According to PBEsol, MnP2RhSr in I-4m2 has an elastic tensor component C33 of 82.38 GPa, an elastic tensor component C44 of 48.41 GPa, a polycrystalline Poisson's ratio ν (Hill average) of 0.241, a longitudinal wave speed c_L in a polycrystal of 5.268 km s⁻¹, a shear sound speed (polycrystalline) of 3.077 km s⁻¹ and a Debye temperature from elastic constants of 394.7 K.

According to PBEsol, In2SSnTe2 in P3m1 has a ΔE_f of -0.31 eV atom⁻¹.

At the PBEsol level, Ag5In in P-6m2 shows a ΔE_f of 0.03 eV atom⁻¹.

According to WC, CuPd2Sn2 in P-3m1 (fixed Pd2AgSn2 cell) has a density of states N(E) averaged over approximately E_F ± 0.2 eV of 0.292 states/eV per atom.